Computed values

- c-Si, substitutional Pt next to substitutional S (PtSi–SSi), ground-state structure at each charge state q: hybrid DFT (HSE06) (remark: the spin is unsure) change in defect formation energy at -1.5% volumetric strain under hydrostatic deformation, charge state 0 -45 meV, change in defect formation energy at +1.5% volumetric strain under hydrostatic deformation, charge state 0 41 meV, change in defect formation energy at -2% biaxial strain in the (001) plane, most favorable orientation, charge state 0 -120 meV, change in defect formation energy at +2% biaxial strain in the (001) plane, most favorable orientation, charge state 0 34 meV, formation energy at -1% strain under [110] uniaxial stress relative to the unstrained crystal, charge state 0, energetically most favourable orientation -53 meV, formation energy at +1% strain under [110] uniaxial stress relative to the unstrained crystal, charge state 0, energetically most favourable orientation -20 meV
- wurtzite AlN in P6₃mc, hexagonal, S-on-N substitution next to the Al vacancy (SN–VAl), ground-state structure at each charge state q: hybrid DFT (HSE06) (remark: not checked against measurements) change in defect formation energy at -1.5% volumetric strain under hydrostatic deformation, charge state -1, Fermi level at the VBM 213 meV, change in defect formation energy at +1.5% volumetric strain under hydrostatic deformation, charge state -1, Fermi level at the VBM -223 meV, change in defect formation energy at -2% biaxial strain in the (001) plane for charge state -1, with the Fermi level at the VBM 519 meV, change in defect formation energy at +2% biaxial strain in the (001) plane for charge state -1, with the Fermi level at the VBM -668 meV, change in defect formation energy at -1% strain under uniaxial stress along [100] for charge state -1, most favorable orientation, Fermi level at the VBM 73 meV, change in defect formation energy at +1% strain under uniaxial stress along [100] for charge state -1, most favorable orientation, Fermi level at the VBM -130 meV
- diamond-cubic Ge in Fd-3m, cubic, substitutional As next to substitutional S (AsGe–SGe), ground-state structure at each charge state q: hybrid DFT (HSE06) change in defect formation energy at -1.5% volumetric strain under hydrostatic deformation, charge state +1, Fermi level at the VBM 27 meV, change in defect formation energy at +1.5% volumetric strain under hydrostatic deformation, charge state +1, Fermi level at the VBM -30 meV, formation energy shift for q = +1 at E_F = E_V under -2% in-plane biaxial strain on (001), energetically preferred orientation 120 meV, formation energy shift for q = +1 at E_F = E_V under +2% in-plane biaxial strain on (001), energetically preferred orientation 102 meV, change in defect formation energy at -1% strain under uniaxial stress along [110] for charge state +1, most favorable orientation, Fermi level at the VBM 26 meV, change in defect formation energy at +1% strain under uniaxial stress along [110] for charge state +1, most favorable orientation, Fermi level at the VBM -24 meV
- 4H-SiC, B-on-Si substitution next to the C self-interstitial (B_Si–Cᵢ), ground-state structure at each charge state q: hybrid DFT (HSE06) (remark: not checked against measurements) change in defect formation energy at -1.5% volumetric strain under hydrostatic deformation, charge state +1, Fermi level at the VBM 44 meV, change in defect formation energy at +1.5% volumetric strain under hydrostatic deformation, charge state +1, Fermi level at the VBM -44 meV, change in defect formation energy at -2% biaxial strain in the (001) plane for charge state +1, with the Fermi level at the VBM 226 meV, change in defect formation energy at +2% biaxial strain in the (001) plane for charge state +1, with the Fermi level at the VBM -110 meV, change in defect formation energy at -1% strain under uniaxial stress along [100] for charge state +1, most favorable orientation, Fermi level at the VBM -24 meV, change in defect formation energy at +1% strain under uniaxial stress along [100] for charge state +1, most favorable orientation, Fermi level at the VBM -67 meV
- face-centered cubic Co, substitutional Ga (GaCo): RPBE (remark: this method missed its lab check) formation energy relative to the unstrained crystal at -1.5% hydrostatic volume strain 46 meV, formation energy relative to the unstrained crystal at +1.5% hydrostatic volume strain -45 meV, formation energy relative to the unstrained crystal at -2% biaxial strain in the (111) plane 87 meV, formation energy relative to the unstrained crystal at +2% biaxial strain in the (111) plane -86 meV, ΔE_f at -1% strain under uniaxial stress along [100] 8 meV, ΔE_f at +1% strain under uniaxial stress along [100] -9 meV
- beta-Ga₂O₃, Li-on-Ga substitution next to a Sn-on-Ga substitution (LiGa–SnGa), ground-state structure at each charge state q: hybrid DFT (HSE06) (remark: the supercell may bias an open shell's anisotropy; not checked against measurements) change in defect formation energy at -1.5% volumetric strain under hydrostatic deformation, charge state 0 143 meV, change in defect formation energy at +1.5% volumetric strain under hydrostatic deformation, charge state 0 -150 meV, formation enthalpy change of the defect in charge state 0 with -2% equibiaxial strain in the (001) plane 235 meV, formation enthalpy change of the defect in charge state 0 with +2% equibiaxial strain in the (001) plane -291 meV, formation energy relative to the unstrained crystal at -1% strain under [100] uniaxial stress, defect charge 0 34 meV, formation energy relative to the unstrained crystal at +1% strain under [100] uniaxial stress, defect charge 0 -35 meV
- quartz (SiO₂) in P3₂21, trigonal, Zr-on-Si substitution next to the Si vacancy (ZrSi–VSi), ground-state structure at each charge state q: hybrid DFT (HSE06) (remark: the supercell may bias an open shell's anisotropy; depends on the cell's size; not checked against measurements) change in defect formation energy at -1.5% volumetric strain under hydrostatic deformation, charge state -1, Fermi level at the VBM 20 meV, change in defect formation energy at +1.5% volumetric strain under hydrostatic deformation, charge state -1, Fermi level at the VBM -11 meV, change in defect formation energy at -2% biaxial strain in the (001) plane for charge state -1, with the Fermi level at the VBM 26 meV, change in defect formation energy at -1% strain under uniaxial stress along [100] for charge state -1, most favorable orientation, Fermi level at the VBM -114 meV, change in defect formation energy at +1% strain under uniaxial stress along [100] for charge state -1, most favorable orientation, Fermi level at the VBM -82 meV
- bixbyite In₂O₃ in Ia-3, cubic, Zr-on-In substitution next to the O self-interstitial (Zr_In–Oᵢ), ground-state structure at each charge state q: hybrid DFT (HSE06) (remark: the pair may not be bound; the supercell may bias an open shell's anisotropy; not checked against measurements) change in defect formation energy at -1.5% volumetric strain under hydrostatic deformation, charge state +2, Fermi level at the VBM 166 meV, change in defect formation energy at +1.5% volumetric strain under hydrostatic deformation, charge state +2, Fermi level at the VBM -162 meV, formation energy shift for q = +2 at E_F = E_V under -2% in-plane biaxial strain on (001), energetically preferred orientation 225 meV, formation energy shift for q = +2 at E_F = E_V under +2% in-plane biaxial strain on (001), energetically preferred orientation -204 meV, change in defect formation energy at -1% strain under uniaxial stress along [110] for charge state +2, most favorable orientation, Fermi level at the VBM 25 meV, change in defect formation energy at +1% strain under uniaxial stress along [110] for charge state +2, most favorable orientation, Fermi level at the VBM -63 meV
- wurtzite BeO in P6₃mc, hexagonal, B-on-Be substitution next to a F-on-O substitution (BBe–FO), ground-state structure at each charge state q: hybrid DFT (HSE06) (remark: not checked against measurements) change in defect formation energy at -1.5% volumetric strain under hydrostatic deformation, charge state 0 112 meV, change in defect formation energy at +1.5% volumetric strain under hydrostatic deformation, charge state 0 -112 meV, formation enthalpy change of the defect in charge state 0 with -2% equibiaxial strain in the (001) plane 247 meV, formation enthalpy change of the defect in charge state 0 with +2% equibiaxial strain in the (001) plane -289 meV, formation energy at -1% strain under [100] uniaxial stress relative to the unstrained crystal, charge state 0, energetically most favourable orientation -48 meV, formation energy at +1% strain under [100] uniaxial stress relative to the unstrained crystal, charge state 0, energetically most favourable orientation -135 meV
- zinc-blende GaAs in F-43m, cubic, B-on-Ga substitution next to a Ga-on-As antisite (BGa–GaAs), ground-state structure at each charge state q: hybrid DFT (HSE06) (remark: the spin is unsure) change in defect formation energy at -1.5% volumetric strain under hydrostatic deformation, charge state 0 -93 meV, change in defect formation energy at +1.5% volumetric strain under hydrostatic deformation, charge state 0 82 meV, change in defect formation energy at +2% biaxial strain in the (001) plane, most favorable orientation, charge state 0 34 meV, formation energy at -1% strain under [110] uniaxial stress relative to the unstrained crystal, charge state 0, energetically most favourable orientation -89 meV, formation energy at +1% strain under [110] uniaxial stress relative to the unstrained crystal, charge state 0, energetically most favourable orientation 13 meV
- alpha-GaN, Ca-on-Ga substitution next to a Ca-on-Ga substitution (CaGa–CaGa), ground-state structure at each charge state q: hybrid DFT (HSE06) (remark: the pair may not be bound; not checked against measurements) change in defect formation energy at -1.5% volumetric strain under hydrostatic deformation, charge state -2, Fermi level at the VBM 430 meV, change in defect formation energy at +1.5% volumetric strain under hydrostatic deformation, charge state -2, Fermi level at the VBM -423 meV, change in defect formation energy at -2% biaxial strain in the (001) plane for charge state -2, with the Fermi level at the VBM 893 meV, change in defect formation energy at +2% biaxial strain in the (001) plane for charge state -2, with the Fermi level at the VBM -1250 meV, change in defect formation energy at -1% strain under uniaxial stress along [100] for charge state -2, most favorable orientation, Fermi level at the VBM 78 meV, change in defect formation energy at +1% strain under uniaxial stress along [100] for charge state -2, most favorable orientation, Fermi level at the VBM -241 meV
- zinc-blende GaP in F-43m, Mg on Ga's site next to a vacancy of P, in its lowest form at each charge: hybrid DFT (HSE06) (remark: not checked against measurements) change in defect formation energy at -1.5% volumetric strain under hydrostatic deformation, charge state -2, Fermi level at the VBM -130 meV, change in defect formation energy at +1.5% volumetric strain under hydrostatic deformation, charge state -2, Fermi level at the VBM 108 meV, formation energy shift for q = -2 at E_F = E_V under -2% in-plane biaxial strain on (001), energetically preferred orientation -709 meV, formation energy shift for q = -2 at E_F = E_V under +2% in-plane biaxial strain on (001), energetically preferred orientation -277 meV, change in defect formation energy at -1% strain under uniaxial stress along [110] for charge state -2, most favorable orientation, Fermi level at the VBM -273 meV, change in defect formation energy at +1% strain under uniaxial stress along [110] for charge state -2, most favorable orientation, Fermi level at the VBM -100 meV
- monoclinic ZrO₂, La-on-Zr substitution next to the H interstitial (La_Zr–Hᵢ), ground-state structure at each charge state q: hybrid DFT (HSE06) (remark: not checked against measurements) change in defect formation energy at -1.5% volumetric strain under hydrostatic deformation, charge state -2, Fermi level at the VBM 282 meV, change in defect formation energy at +1.5% volumetric strain under hydrostatic deformation, charge state -2, Fermi level at the VBM -251 meV, change in defect formation energy at +2% biaxial strain in the (001) plane for charge state -2, with the Fermi level at the VBM -504 meV, change in defect formation energy at -1% strain under uniaxial stress along [100], charge state -2, Fermi level at the VBM 110 meV, change in defect formation energy at +1% strain under uniaxial stress along [100], charge state -2, Fermi level at the VBM -115 meV
- cubic BN, C-on-N substitution next to a S-on-N substitution (CN–SN), ground-state structure at each charge state q: hybrid DFT (HSE06) (remark: not checked against measurements) change in defect formation energy at -1.5% volumetric strain under hydrostatic deformation, charge state 0 413 meV, change in defect formation energy at +1.5% volumetric strain under hydrostatic deformation, charge state 0 -404 meV, change in defect formation energy at -2% biaxial strain in the (001) plane, most favorable orientation, charge state 0 865 meV, change in defect formation energy at +2% biaxial strain in the (001) plane, most favorable orientation, charge state 0 -831 meV, formation energy at -1% strain under [110] uniaxial stress relative to the unstrained crystal, charge state 0, energetically most favourable orientation 210 meV, formation energy at +1% strain under [110] uniaxial stress relative to the unstrained crystal, charge state 0, energetically most favourable orientation -216 meV
- monoclinic HfO₂, La-on-Hf substitution next to the H interstitial (La_Hf–Hᵢ), ground-state structure at each charge state q: hybrid DFT (HSE06) (remark: not checked against measurements) change in defect formation energy at -1.5% volumetric strain under hydrostatic deformation, charge state 0 263 meV, change in defect formation energy at +1.5% volumetric strain under hydrostatic deformation, charge state 0 -292 meV, formation enthalpy change of the defect in charge state 0 with -2% equibiaxial strain in the (001) plane 593 meV, formation enthalpy change of the defect in charge state 0 with +2% equibiaxial strain in the (001) plane -591 meV, formation energy relative to the unstrained crystal at -1% strain under [100] uniaxial stress, defect charge 0 87 meV, formation energy relative to the unstrained crystal at +1% strain under [100] uniaxial stress, defect charge 0 -101 meV
- cubic Y₂O₃, F-on-O substitution next to a Ge-on-Y substitution (FO–GeY), ground-state structure at each charge state q: hybrid DFT (HSE06) (remark: not checked against measurements) change in defect formation energy at -1.5% volumetric strain under hydrostatic deformation, charge state +2, Fermi level at the VBM -126 meV, change in defect formation energy at +1.5% volumetric strain under hydrostatic deformation, charge state +2, Fermi level at the VBM 107 meV, formation energy shift for q = +2 at E_F = E_V under -2% in-plane biaxial strain on (001), energetically preferred orientation -161 meV, formation energy shift for q = +2 at E_F = E_V under +2% in-plane biaxial strain on (001), energetically preferred orientation 179 meV, change in defect formation energy at -1% strain under uniaxial stress along [110] for charge state +2, most favorable orientation, Fermi level at the VBM -38 meV, change in defect formation energy at +1% strain under uniaxial stress along [110] for charge state +2, most favorable orientation, Fermi level at the VBM 18 meV
- β-Si₃N₄, Ge-on-Si substitution next to a P-on-Si substitution (GeSi–PSi), ground-state structure at each charge state q: hybrid DFT (HSE06) (remark: not checked against measurements) change in defect formation energy at -1.5% volumetric strain under hydrostatic deformation, charge state -1, Fermi level at the VBM 138 meV, change in defect formation energy at +1.5% volumetric strain under hydrostatic deformation, charge state -1, Fermi level at the VBM -148 meV, change in defect formation energy at -2% biaxial strain in the (001) plane for charge state -1, with the Fermi level at the VBM 471 meV, change in defect formation energy at +2% biaxial strain in the (001) plane for charge state -1, with the Fermi level at the VBM -576 meV, change in defect formation energy at -1% strain under uniaxial stress along [100] for charge state -1, most favorable orientation, Fermi level at the VBM 24 meV, change in defect formation energy at +1% strain under uniaxial stress along [100] for charge state -1, most favorable orientation, Fermi level at the VBM -111 meV
- CuAu-type InGaAs₂, Te-on-As substitution (TeAs), ordered alloy, lowest-energy configuration for each charge state: hybrid DFT (HSE06) (remark: not checked against measurements) change in defect formation energy at -1.5% volumetric strain under hydrostatic deformation, charge state +1, Fermi level at the VBM 90 meV, change in defect formation energy at +1.5% volumetric strain under hydrostatic deformation, charge state +1, Fermi level at the VBM -88 meV, change in defect formation energy at -2% biaxial strain in the (001) plane for charge state +1, with the Fermi level at the VBM 200 meV, change in defect formation energy at +2% biaxial strain in the (001) plane for charge state +1, with the Fermi level at the VBM -154 meV, formation enthalpy change of the defect in charge state +1 with uniaxial loading along the tetragonal-cell [100] direction to -1% strain, preferred orientation, Fermi energy at the valence-band edge 78 meV, formation enthalpy change of the defect in charge state +1 with uniaxial loading along the tetragonal-cell [100] direction to +1% strain, preferred orientation, Fermi energy at the valence-band edge -20 meV
- HfZrO4 in Pc, C on O's site next to Ta on Hf's site, an ordered alloy, in its lowest form at each charge: hybrid DFT (HSE06) (remark: not checked against measurements) change in defect formation energy at -1.5% volumetric strain under hydrostatic deformation, charge state +3, Fermi level at the VBM 86 meV, change in defect formation energy at +1.5% volumetric strain under hydrostatic deformation, charge state +3, Fermi level at the VBM -105 meV, change in defect formation energy at -2% biaxial strain in the (001) plane for charge state +3, with the Fermi level at the VBM 178 meV, change in defect formation energy at +2% biaxial strain in the (001) plane for charge state +3, with the Fermi level at the VBM -257 meV, change in defect formation energy at -1% strain under uniaxial stress along [100], charge state +3, Fermi level at the VBM 52 meV, change in defect formation energy at +1% strain under uniaxial stress along [100], charge state +3, Fermi level at the VBM -54 meV
- alpha-Al₂O₃ in R-3c, rhombohedral, Ca-on-Al substitution next to the Cu interstitial (Ca_Al–Cuᵢ), ground-state structure at each charge state q: hybrid DFT (HSE06) (remark: not checked against measurements) change in defect formation energy at -1.5% volumetric strain under hydrostatic deformation, charge state 0 541 meV, change in defect formation energy at +1.5% volumetric strain under hydrostatic deformation, charge state 0 -529 meV, formation enthalpy change of the defect in charge state 0 with -2% equibiaxial strain in the (001) plane 1213 meV, formation enthalpy change of the defect in charge state 0 with +2% equibiaxial strain in the (001) plane -1177 meV, formation energy at -1% strain under [100] uniaxial stress relative to the unstrained crystal, charge state 0, energetically most favourable orientation 207 meV, formation energy at +1% strain under [100] uniaxial stress relative to the unstrained crystal, charge state 0, energetically most favourable orientation -213 meV
- HfSiO4 in I41/amd, P on Si's site next to Y on Hf's site, in its lowest form at each charge: hybrid DFT (HSE06) (remark: the supercell may bias an open shell's anisotropy; not checked against measurements) change in defect formation energy at -1.5% volumetric strain under hydrostatic deformation, charge state +1, Fermi level at the VBM 155 meV, change in defect formation energy at +1.5% volumetric strain under hydrostatic deformation, charge state +1, Fermi level at the VBM -172 meV, change in defect formation energy at +2% biaxial strain in the (001) plane for charge state +1, with the Fermi level at the VBM -435 meV, change in defect formation energy at -1% strain under uniaxial stress along [100] for charge state +1, most favorable orientation, Fermi level at the VBM 86 meV, change in defect formation energy at +1% strain under uniaxial stress along [100] for charge state +1, most favorable orientation, Fermi level at the VBM -126 meV